Calculated properties

[r2SCAN molecular dynamics] initially bare monoclinic HfO2(-111), after adding 10.7 HF per nm², one impact of a neutral 25 eV Ar atom, incident along the normal, on a line that passes 1.26 Å from H 0.3 Å below the top and 1.79 Å from F 0.2 Å below the top, slab at 0 K (remark: the total energy wasn't well conserved; one trajectory, not a mean): maximum recoil energy of any O target atom = 1.63 eV, maximum recoil energy of any Hf target atom = 3.42 eV, maximum recoil energy of any F target atom = 5.28 eV, maximum recoil energy of any H target atom = 1.54 eV